Computed values

Crystal & Space group & Theory & Atomic volume [Å³/atom] \\
\hline
Sc2SeS2 & Immm & r2SCAN+rVV10 & 22.5 \\
La2PtZn & Fm-3m & r2SCAN & 25.3 \\
Ba4 Ga1 O1 & Cmcm & r2SCAN & 37.0 \\
Bi6 O12 Zr1 & R-3 & HSE06 & 15.3 \\